Simulation summary

With PBEsol, we obtain for monoclinic CuCdAlSe₃ (Cm, #8) (same cell size and shape as CuCdAlS₃) (remark: doubtful) a hole mass (harmonic mean over directions) of 0.272 m_e.

Calculations on cubic LiNbFeSn (F4̄3m, #216) with WC yield a hole mass (harmonic mean over directions) of 0.892 m_e.

With PBEsol, we obtain for ZrSnS4 (P-4m2) a hole mass (harmonic mean over directions) of 0.651 m_e.

Calculations on orthorhombic C₂H₆O₂ (P2₁2₁2₁, #19) with vdW-DF2 yield a hole mass (harmonic mean over directions) of 4.849 m_e.

With MGGAC, we obtain for Cu2SnS2Te (Imm2) a hole mass (harmonic mean over directions) of 0.358 m_e.

Calculations on monoclinic SbNSe (P2₁/c, #14) (+1% (001) biaxial strain) with optB88-vdW (remark: doubtful) yield a hole mass (harmonic mean over directions) of 0.303 m_e.

With rVV10, we obtain for C4H9PO4S (Pc) a hole mass (harmonic mean over directions) of 1.773 m_e.

With rev-vdW-DF2, we obtain for orthorhombic SeOH₂ (Pca2₁, #29) (remark: doubtful) a hole mass (harmonic mean over directions) of 3.544 m_e.

Calculations on tetragonal indium vanadate (I4₁/a, #88) (under +4.5% shear between [100] and [001]) with rMS-RPBEl (remark: doubtful) yield a hole mass (harmonic mean over directions) of 1.846 m_e.

Calculations on monoclinic ScSb₃Se₄Te₂ (Cm, #8) ([010] axis strained uniaxially by -1%) with mTASK yield a hole mass (harmonic mean over directions) of 0.646 m_e.

Experimentally, CdSe (P63mc) has a hole mass of 0.6 m_e. Calculations on rhombohedral cadmium selenide (R3̄m, #166) with rev-vdW-DF2 (remark: doubtful: the gap is so narrow that the bands may be inverted) yield a hole mass (harmonic mean over directions) of 0.178 m_e.

With PBEsol+D3(BJ), we obtain for orthorhombic lithia (Pnma, #62) ([001] axis strained uniaxially by -0.75%) (remark: doubtful) a hole mass (harmonic mean over directions) of 1.496 m_e.